| crystal | system | theory | defect bond length d_S-Ga (shortest) [Å] | total spin magnetic moment [Bohr magnetons] |
|---|---|---|---|---|
| monoclinic gallium oxide | point defect S_O, q = 0, 3-coordinate O site, point group Cs | DFT (r2SCAN) | 2.178 | 0 |